With rVV10, we obtain for W substituting for Nb (site 1 of 2) in NbSe2 (P63/mmc) (25% W) a near-Fermi-level density of states (DOS, window half-width ≈ 0.4 eV) of 0.604 states/eV per atom. Calculations on magnesium at the tantalum position (MgTa) (6-fold site) in AlTa4C3 (P6_3/mmc, hexagonal) (12.5% Mg) with PBEsol yield a near-Fermi-level density of states (DOS, window half-width ≈ 0.4 eV) of 0.256 states/eV per atom. Calculations on Pd2Hf2Te7Cl (Cm, monoclinic) (far pair) with r2SCAN+rVV10+SOC yield a near-Fermi-level density of states (DOS, window half-width ≈ 0.4 eV) of 0.399 states/eV per atom. Calculations on a neutral vacancy on the manganese sublattice (VMn) in AuMn2N (R-3m, rhombohedral) (28-atom cell) with HSE06 yield a near-Fermi-level density of states (DOS, window half-width ≈ 0.4 eV) of 0.344 states/eV per atom, an electron spin polarization in an energy window around EF of 11.80 %, a M_tot per cell of 53.13 μB and a maximum local spin moment of 4.001 μB. With r2SCAN+D3(BJ), we obtain for lanthanum at the vanadium position (La_V) in 1T-VSe2 (P-3m1, trigonal) (1 in 9) a near-Fermi-level density of states (DOS, window half-width ≈ 0.4 eV) of 0.548 states/eV per atom, an electron spin polarization in an energy window around EF of 65.06 %, a M_tot per cell of 7.948 μB and a maximum local spin moment of 1.474 μB. With vdW-DF, we obtain for InPd7Ge2 (Fmmm, orthorhombic) a near-Fermi-level density of states (DOS, window half-width ≈ 0.4 eV) of 0.306 states/eV per atom. Calculations on Ti4VBi2 (I4/mcm) with PBEsol yield a near-Fermi-level density of states (DOS, window half-width ≈ 0.4 eV) of 0.934 states/eV per atom, a G_VRH of 46.04 GPa, a Young's modulus E in the Hill approximation of 114.9 GPa, a C11 of 145.0 GPa, a C12 of 46.34 GPa and a C13 of 39.43 GPa. With mTASK, we obtain for a neutral copper self-interstitial (Cu_i) in CuZrSc4 (P4/mmm, tetragonal) (24-atom cell) a near-Fermi-level density of states (DOS, window half-width ≈ 0.4 eV) of 0.923 states/eV per atom. With HSE06, we obtain for a neutral vacancy on the boron sublattice (VB) in hP16-WB3 (P6_3/mmc, hexagonal) (48-atom cell) a near-Fermi-level density of states (DOS, window half-width ≈ 0.4 eV) of 0.093 states/eV per atom. With HSE06, we obtain for nickel at the platinum position (NiPt) (site 1 of 4) in Pt9ZrMg2 (P4/mmm, tetragonal) (1 in 18) a near-Fermi-level density of states (DOS, window half-width ≈ 0.4 eV) of 0.562 states/eV per atom. With LDA, we obtain for oxygen at the nitrogen position (O_N) (site 4 of 8) in V2TiZrN4 (R3m, rhombohedral) (12.5% O) a near-Fermi-level density of states (DOS, window half-width ≈ 0.4 eV) of 0.633 states/eV per atom. With HSE06, we obtain for a neutral interstitial oxygen atom (O_i) in Cu4LaP3 (P4/mmm, tetragonal) (32-atom cell) a near-Fermi-level density of states (DOS, window half-width ≈ 0.4 eV) of 0.271 states/eV per atom. Calculations on a neutral vacancy on the scandium sublattice (VSc) in GaScMg (P31m, trigonal) (27-atom cell) with r2SCAN yield a near-Fermi-level density of states (DOS, window half-width ≈ 0.4 eV) of 0.447 states/eV per atom. Calculations on sodium at the lithium position (NaLi) in LiO8 (P-1, triclinic) (1 in 4) with r2SCAN+D3(BJ) yield a near-Fermi-level density of states (DOS, window half-width ≈ 0.4 eV) of 0.298 states/eV per atom. Calculations on Ti substituting for W in BaW4O12 (Im-3m) (1 in 8) with optB88-vdW yield a near-Fermi-level density of states (DOS, window half-width ≈ 0.4 eV) of 0.123 states/eV per atom. With r2SCAN, we obtain for a neutral gold-on-copper antisite (AuCu) (next to 12 Cu) in Cu7Au (Fm-3m, cubic) (32-atom cell) (remark: doubtful) a near-Fermi-level density of states (DOS, window half-width ≈ 0.4 eV) of 0.295 states/eV per atom. Calculations on niobium at the rhodium position (NbRh) in Sn2Rh (I4/mcm, tetragonal) (1 in 8) with HSE06 yield a near-Fermi-level density of states (DOS, window half-width ≈ 0.4 eV) of 0.304 states/eV per atom. Calculations on gallium at the aluminum position (GaAl) in Al3ZnMg3 (P6_3/m, hexagonal) (1 in 12) with r2SCAN+SOC (remark: doubtful) yield a near-Fermi-level density of states (DOS, window half-width ≈ 0.4 eV) of 0.350 states/eV per atom. With PBEsol+D3, we obtain for BiGaSn2In4 (P-4m2, tetragonal) a near-Fermi-level density of states (DOS, window half-width ≈ 0.4 eV) of 0.498 states/eV per atom. Calculations on γ′-AlPt3 with r2SCAN yield a near-Fermi-level density of states (DOS, window half-width ≈ 0.4 eV) of 0.586 states/eV per atom. Calculations on Ni5CoGe2 (Pbam, orthorhombic) with AM05 yield a near-Fermi-level density of states (DOS, window half-width ≈ 0.4 eV) of 0.908 states/eV per atom, an electron spin polarization in an energy window around EF of -24.98 % and a maximum local spin moment of 0.603 μB. With optB88-vdW, we obtain for fluorine at the nitrogen position (FN) in Pd2Ca4N (I4/mmm, tetragonal) (1 in 5) a near-Fermi-level density of states (DOS, window half-width ≈ 0.4 eV) of 0.458 states/eV per atom. With r2SCAN+SOC, we obtain for Ga9Zn2Ca3 (C2/m, monoclinic) a near-Fermi-level density of states (DOS, window half-width ≈ 0.4 eV) of 0.312 states/eV per atom. Calculations on Al substituting for Zn in LaZnC (C2/m) (1 in 8) with HSEsol yield a near-Fermi-level density of states (DOS, window half-width ≈ 0.4 eV) of 0.531 states/eV per atom.